At the MVS level, Au (+1.5% equibiaxial strain in (111)) shows a calculated band gap of 0.00 eV. Experiment gives unstrained Au (Fm-3m) a band gap of 0 eV (a metal, no gap).

At the LAK level, ordered Zn0.25Hg0.75P2 [#12] (+1.5% equibiaxial strain in (100)) (remark: doubtful: a label or description may not fit the structure that was computed) shows a density of states within about 0.4 eV of the Fermi level of 0.127 states/eV per atom.

At the r2SCAN+SOC level, intermetallic Rh2NiCuAl4 [#38] (at p = 10 GPa) (remark: doubtful: the average over energy may be far from the value at the Fermi level itself, and can even change the other way) shows a density of states within about 0.2 eV of the Fermi level of 0.349 states/eV per atom.

According to HSE06+D3(BJ), TiBrI2 [#40] (+3% strain along [010], no Poisson relaxation) (remark: doubtful) has a calculated band gap of 0.84 eV.

At the r²SCAN level, intermetallic Ni4FeGa5 [#123] shows a formation energy of -0.28 eV per atom.

According to PBEsol, YCrFeCoC [#47] (-4.5% equibiaxial strain in (001)) has a longest distance from C to its first shell of neighbours of 2.034 Å and a strain normal to the (001) plane of 2.497 %.

According to EAM (force field), intermetallic W3Co4Ag [#156] has a lowest optical phonon at the zone centre (negative if imaginary) of 34.03 cm⁻¹.

According to PBEsol, nickel selenide (NiSe2) [#12] has a density of states within about 0.2 eV of the Fermi level of 0.539 states/eV per atom.